DFT results

- fluorinated (111) surface of cubic bixbyite Y2O3 with 3.1 bridging F atoms per nm²: r²SCAN ΔSCF on r²SCAN+rVV10 geometries (remark: its lab check passed, but had no case like this) O 1s core ionization energy at an interior site around 4 Å deep (from the vacuum level, calibrated to one experimental peak) 533.97 eV